Computed values

According to LDA, orthorhombic AlHfGe in Cmcm, orthorhombic ((001)-plane biaxial strain: -1.5%) has a volume of 16.8 Å³/atom. According to r2SCAN-L, tetragonal Fe2YbGe2 in I4/mmm, tetragonal (nonmagnetic calculation) has a volume of 15.9 Å³/atom. According to PBEsol, tetragonal LaLiO2 in P4/nmm, tetragonal has a volume of 14.2 Å³/atom. At the PBEsol level, orthorhombic CuMg4Se5 in Immm, orthorhombic shows a volume of 19.4 Å³/atom. According to HSE06, rhombohedral TaAlMg2O6 in R3, rhombohedral has a volume of 10.0 Å³/atom. At the SCAN+rVV10 level, rhombohedral P4Se3 in R-3m, rhombohedral shows a volume of 20.8 Å³/atom. According to PBEsol, monoclinic Sn3HfO8 in P2, monoclinic (at 3 GPa) has a volume of 11.8 Å³/atom. According to PBEsol, rhombohedral Mo2Ti2WC5 in R3m, rhombohedral has a volume of 10.1 Å³/atom.